According to rev-vdW-DF2, the reaction MoCl5(g) + 5/2 CH3CH(CH3)OH(g) → Mo(s) + 5/2 CH3C(CH3)O(g) + 5 HCl(g) (remark: this method missed its lab check, putting depositions too far uphill) has a ΔE_el for the reaction of 2.50 eV, a reaction free energy at 200 °C with each gas at 1 bar of -0.86 eV, a reaction free energy at 300 °C with each gas at 1 bar of -1.43 eV and a reaction free energy at 400 °C with each gas at 1 bar of -2.01 eV.

According to RPBE//rev-vdW-DF2, the reaction Rh(CH2CHCH2)(CO)2(g) + 2 N2O(g) → Rh(s) + CO2(g) + C2H2(g) + 2 CO(g) + 3/2 H2(g) + 2 N2(g) (remark: this method missed its lab check, putting depositions too far uphill) has a ΔE_el for the reaction of -1.24 eV, a reaction free energy at 200 °C with each gas at 1 bar of -4.68 eV, a reaction free energy at 300 °C with each gas at 1 bar of -5.29 eV and a reaction free energy at 400 °C with each gas at 1 bar of -5.90 eV.

According to RPBE//rev-vdW-DF2, the reaction IrCp(CO)2(g) + 5 HCOOH(g) → Ir(s) + 12 CO(g) + 15/2 H2(g) (remark: this method missed its lab check, putting depositions too far uphill) has a ΔE_el for the reaction of 11.24 eV, a reaction free energy at 200 °C with each gas at 1 bar of 0.19 eV, a reaction free energy at 300 °C with each gas at 1 bar of -1.68 eV and a reaction free energy at 400 °C with each gas at 1 bar of -3.56 eV.

According to r2SCAN+rVV10//rev-vdW-DF2, the reaction 1/2 [RuF5]2(g) + 5/4 CH3OH(g) → Ru(s) + 5/4 CO(g) + 5 HF(g) (remark: this method missed its lab check, putting depositions too far uphill) has a ΔE_el for the reaction of -0.72 eV, a reaction free energy at 200 °C with each gas at 1 bar of -3.98 eV, a reaction free energy at 300 °C with each gas at 1 bar of -4.60 eV and a reaction free energy at 400 °C with each gas at 1 bar of -5.22 eV.

At the RPBE//rev-vdW-DF2 level, the reaction TiCpCl3(g) + 4 Al(CH3)3(g) + 13/2 H2(g) → Al3Ti(s) + AlCl3(g) + CpH(g) + 12 CH4(g) (remark: this method missed its lab check, putting depositions too far uphill) shows a ΔE_el for the reaction of -8.47 eV, a reaction free energy at 200 °C with each gas at 1 bar of -7.83 eV, a reaction free energy at 300 °C with each gas at 1 bar of -7.90 eV and a reaction free energy at 400 °C with each gas at 1 bar of -7.94 eV.

According to RPBE//rev-vdW-DF2, the reaction NiCp(NO)(g) + SiH2Cl2(g) → NiSi(s) + 2/3 CpH(g) + 1/3 C2H2(g) + CO(g) + 1/6 H2(g) + 1/2 N2(g) + 2 HCl(g) (remark: this method missed its lab check, putting depositions too far uphill) has a ΔE_el for the reaction of 0.26 eV, a reaction free energy at 200 °C with each gas at 1 bar of -1.72 eV, a reaction free energy at 300 °C with each gas at 1 bar of -2.09 eV and a reaction free energy at 400 °C with each gas at 1 bar of -2.47 eV.

According to r2SCAN+rVV10//rev-vdW-DF2, the reaction 2 Ru(C6H6)(chd)(g) + 9 SiH2Cl2(g) → Ru2Si3(s) + 4 C6H6(g) + 6 SiHCl3(g) + 8 H2(g) (chd: 1,3-cyclohexadiene) (remark: this method missed its lab check, putting depositions too far uphill) has a ΔE_el for the reaction of -5.69 eV, a reaction free energy at 200 °C with each gas at 1 bar of -9.96 eV, a reaction free energy at 300 °C with each gas at 1 bar of -10.71 eV and a reaction free energy at 400 °C with each gas at 1 bar of -11.47 eV.

At the r2SCAN+rVV10//rev-vdW-DF2 level, the reaction 16/3 RuAl(s) + [RuCl2(CO)3]2(g) → 2 Al2O3(s) + 4/3 AlCl3(s) + 22/3 Ru(s) + 6 C(s) (remark: this method missed its lab check, putting depositions too far uphill) shows a ΔE_el for the reaction of -21.89 eV, a reaction free energy at 200 °C with each gas at 1 bar of -19.38 eV, a reaction free energy at 300 °C with each gas at 1 bar of -18.87 eV and a reaction free energy at 400 °C with each gas at 1 bar of -18.35 eV.

According to optB88-vdW//rev-vdW-DF2, the reaction 2 NiCp2(g) + Si3H8(g) → Ni2Si(s) + 2 cyclo[CH(SiH3)CHCHCHCH](g) + 2 CpH(g) (remark: this method missed its lab check, putting depositions too far uphill) has a ΔE_el for the reaction of -3.64 eV, a reaction free energy at 200 °C with each gas at 1 bar of -4.08 eV, a reaction free energy at 300 °C with each gas at 1 bar of -4.20 eV and a reaction free energy at 400 °C with each gas at 1 bar of -4.30 eV.

According to r2SCAN+rVV10//rev-vdW-DF2, the reaction Ni(CH2CHCH2)Cp(g) + 6 SiH2I2(g) → NiSi2(s) + CpH(g) + 4 SiHI3(g) + CH3CHCH2(g) + 3 H2(g) (remark: this method missed its lab check, putting depositions too far uphill) has a ΔE_el for the reaction of -2.39 eV, a reaction free energy at 200 °C with each gas at 1 bar of -3.23 eV, a reaction free energy at 300 °C with each gas at 1 bar of -3.42 eV and a reaction free energy at 400 °C with each gas at 1 bar of -3.61 eV.

According to r2SCAN+rVV10//rev-vdW-DF2, the reaction Ta(N(CH3)2)5(g) + Si2H6(g) → TaSi2(s) + 5 CH3NCH2(g) + 11/2 H2(g) (remark: this method missed its lab check, putting depositions too far uphill) has a ΔE_el for the reaction of 5.88 eV, a reaction free energy at 200 °C with each gas at 1 bar of -0.76 eV, a reaction free energy at 300 °C with each gas at 1 bar of -1.93 eV and a reaction free energy at 400 °C with each gas at 1 bar of -3.12 eV.